DFT results

A sheet of ordered W0.5Mo0.5Te2 (biaxial in-plane strain ε = -0.8%) was studied in r2SCAN, where its calculated lowest direct band-gap energy E_dir equals 1.187 eV.

GeSiO4 [P21] was studied in PBE0, where its calculated lowest direct band-gap energy E_dir equals 6.680 eV.